DFT results

Calculations on a (100) slab of CaPbO2 (Pmma) (4.9 Å film) with LAK yield an ionisation energy of 3.81 eV.

With PBE+D3(BJ), we obtain for a neutral sulfur vacancy (V_{S}) in demicheleite-(Cl) (bismuth sulfochloride) (Pnma) (24-atom cell) an average displacement of first-nearest-neighbor atoms away from the defect site of -0.211 angstrom and a maximum host-atom displacement of 0.492 angstrom.

Calculations on a (100) slab of LaSi2NbO8 (I-4m2) (10.3 Å film) with HSEsol yield a calculated minimum direct band gap of 3.918 eV.

Calculations on Hf3Sb (P6_3/mmc) with DFT (PBE) yield a ΔH_f of -0.22 eV atom⁻¹.

Calculations on ordered Mg0.5Zn0.5Cl2 (C2/m) with PBE+D3(BJ) yield a shear modulus (VRH average) of 12.56 GPa, a Hill Young's modulus E_H of 32.06 GPa and a polycrystalline Poisson's ratio ν (Hill average) of 0.276.

With DFT (PBE), we obtain for a neutral magnesium vacancy (V_{Mg}) in hexagonal perovskite cesium magnesium chloride (30-atom cell) an average displacement of first-nearest-neighbor atoms away from the defect site of 0.156 angstrom and a maximum host-atom displacement of 0.160 angstrom.

Calculations on a (11-20) slab of ordered InP0.5Sb0.5 (P3m1) (4.4 Å film) with r2SCAN meta-GGA yield an electron affinity of 3.61 eV.

Calculations on a (010) slab of delta-dinickel silicide (5.6 Å film) with DFT (PBEsol) yield a surface energy σ of 2.28 J m⁻².

Calculations on Hf substituting for Zr (next to 6 C) in Zr2CN (P4/mmm) (8.33% Hf) with DFT (PBEsol) yield a mean density of states in a window of roughly ±0.4 eV centred on E_F of 0.253 states/eV per atom.

Calculations on ZrLu2Ba (P-6m2) with PET-OMAD-S (machine-learned potential) yield a volume per atom of 29.4 A^3/atom.

Calculations on Al2In4ScYN8 (Fmm2) with DFT (PBE) yield a volume per atom of 12.0 A^3/atom.

Calculations on MoZrS4 (Cm) with PBE+D3(BJ) yield a ΔH_f of -1.13 eV atom⁻¹.